Calculated properties

clean W(110) surface, surface W atom (bonded to 10 W, and to Cl and Ta of the adsorbate; 0.1 Å above the adsorbate-free surface's top heavy atom; one of 3 alike) beside reacted TaCl5 (split into Cl4Ta (on W) and Cl (on W)), areal coverage of 0.88 per square nanometer by RPBE ΔSCF on r2SCAN+rVV10 geometries (remark: its lab check passed, but had no case like this; other products may be lower) => EB(W 4f7/2) (EF = 0, calibrated to one experimental line) 31.37 eV, W 4f7/2 BE shift from the substrate signal -0.02 eV